| Formula | Space group | Theory | EPC constant λ |
|---|---|---|---|
| calcium thorium phosphide CaTh3P4 | Cmmm | linear response in r²SCAN | 0.25 |
| Hf-Ti-Al compound HfTi2Al5 | I4/mmm | linear response in r²SCAN | 0.32 |
| scandium nickel arsenide Sc3Ni4As4 | Immm | linear response in PBEsol | 0.21 |
| shandite-type In2Rh3S2 | - | linear response in PBEsol | 0.45 |
| hafnium zirconium oxide Hf2ZrO | Cc | linear response in r²SCAN | 0.20 |
| Sc4SiS2 | Cmc21 | linear response in r²SCAN | 0.38 |
| holmium beryllium sulfide Ho5BeS4 | I4/m | linear response in r²SCAN | 0.23 |
| Y-Rh-Ga compound YRhGa | Pnma | linear response in PBEsol | 0.53 |